formula  case  theory  remark  log10 of the rate constant from the adsorbed state in s⁻¹ at 250 °C
a-HfO$_2$ (6.7 OH/nm²)  reaction [C2H3O2]* + Ru(EtCp)2 → EtCp* + [C2H3O2]Ru(EtCp)* (Ru(EtCp)2 = bis(ethylcyclopentadienyl)ruthenium) at a full inhibitor layer of acetic acid (bound by AcOH + OH* → C2H3O2* + H2O; 6.7 per nm²), less one molecule per cell,, lateral cell area 1.19 nm², under 10 Pa of gas  transition-state theory on optB88-vdW//r2SCAN+rVV10  not checked against measurements; from a constrained structure, not a true saddle; one patch of a glass that a learned potential made; with estimated vibrations  -29.5